Simulation summary

Compound, Symmetry, System, Method, Remark, Calculated E_gap [eV]
tetragonal SrMnGe(100), P4/nmm, 7.9 Å film, HSE, -, 0.00
rhombohedral TaTiV3Cu, R3m, -, HSE, -, 0.00
monoclinic Fe2IrRh3Pt3, Cm, -, HSE, not the ground state, 0.00
monoclinic LaY2ScO6(010), Cm, 3.7 Å film, HSE, -, 4.26